Computed values

Crystal	System	Theory	Remark	Reaction energy, ΔE [eV]
regular homopolar Si-Si bond near the SiO₂/Si(001) interface	0.2 Å into the amorphous SiO2 from interface 2, total charge 0, reaction: Si-Si + HF → Si-F + H-Si	HISS	one path at one site in one model; not checked against measurements	-1.23